DFT results

| compound | symmetry | system | functional | result |
|---|---|---|---|---|
| LaPdGa5 | P4/mmm, #123 | - | DFT-r2SCAN | electronic density of states near the Fermi level (within about 0.4 eV) 0.393 states/eV per atom |
| Zr4NiS8 | C2/m, #12 | - | DFT-r2SCAN | electronic density of states near the Fermi level (within about 0.4 eV) 0.337 states/eV per atom; modulus of rigidity (Hill average) 34.33 GPa; Hill Young's modulus EH 87.55 GPa; νH 0.275; longitudinal wave velocity of the polycrystalline aggregate 5.081 km s⁻¹; vt (polycrystal) 2.831 km s⁻¹ |
| MoN | P3m1 | Zn substituting for Mo, 1 in 18 | DFT-r2SCAN | electronic density of states near the Fermi level (within about 0.4 eV) 0.500 states/eV per atom |
| Mn2Fe2Co3Ni9 | Pmm2, #25 | - | DFT-HSE06 | electronic density of states near the Fermi level (within about 0.4 eV) 0.320 states/eV per atom; spin polarization P close to the Fermi level -26.95 %; largest on-site spin moment 3.741 μB |